Computed values

With r²SCAN, we obtain for the (130) surface of CaPdIn2 (Cmcm) a surface energy of 0.8 J/m2.

With r²SCAN, we obtain for the (13-1) surface of Cd15Be8PdO24 (P1) (remark: may be polar) a surface energy of 0.9 J/m2.

Calculations on the (110) facet of AlIn2N3 (Cmc2_1) with r²SCAN yield a surface energy of 1.8 J/m2.

Calculations on the (401) facet of Bi2GeO5 (Cmc2_1) with r2SCAN+rVV10 (remark: may be polar) yield a surface energy of 1.1 J/m2.

Calculations on the (13-3) facet of Cd2HgTe3 (Cc) with r2SCAN+rVV10 yield a surface energy of 0.3 J/m2.

Experiment gives SiO2 (amorphous) a mean surface energy of 0.26 J/m² (296 K, total surface energy (enthalpy), heat of solution). With r²SCAN, we obtain for the (111) facet of coesite (SiO2) (C2/c) a surface energy of 1.9 J/m2.

Calculations on the (101) facet of Bi3In2K (P-42_1m) with r2SCAN+rVV10 yield a surface energy of 0.4 J/m2.

With r²SCAN, we obtain for the (10-12) facet of AlPtTi (P6_3/mmc) a surface energy of 1.8 J/m2.

Calculations on the (10-11) facet of AlMn8NbHf2 (P3m1) with r²SCAN yield a surface energy of 2.1 J/m2.

With LDA, we obtain for the (105) facet of Al4Ag4Sc3 (Immm) a surface energy of 1.4 J/m2.

Calculations on the (110) facet of Mg3Sc (Pm-3m) with r²SCAN yield a surface energy of 1.1 J/m2.

With r²SCAN, we obtain for the (110) facet of ordered CuIn0.5Al0.5Te2 (I-4) a surface energy of 0.4 J/m2.